Calculated properties

Q: What does HSE06 give for substitutional tungsten (W_Ga) with additional hydrogen near the a-HfO2/a-InGa3Zn2O8 heterointerface (z = 5.8 Å into amorphous InGa3Zn2O8, with z = 0 at interface 1) (remark: one site in one model; this method missed its lab check)?
A: The isotropic hyperfine coupling constant A_iso of the 183W nucleus with the most spin density, charge state +3 is -154.7 MHz.

Q: What does HSE06 give for substitutional tungsten (W_Ga) with additional hydrogen near the a-Al2O3/a-InGaZnO4 heterointerface (z = 0.5 Å into amorphous InGaZnO4, with z = 0 at interface 1) (remark: one site in one model; the passivant doesn't stay bonded at the defect; this method missed its lab check)?
A: The isotropic hyperfine coupling constant A_iso of the 183W nucleus with the most spin density, charge state +3 is -129.7 MHz.